Calculated properties

| crystal | symmetry | functional | remark | result |
|---|---|---|---|---|
| Li2AuTe2 | P-3m1, No. 164 | r2SCAN+rVV10 | the magnetic order is undecided | net magnetic moment μ 0.15 μB/atom |
| Ba2Cu3Ag | P-3m1 | r2SCAN meta-GGA | - | V/N 26.6 Å3/atom |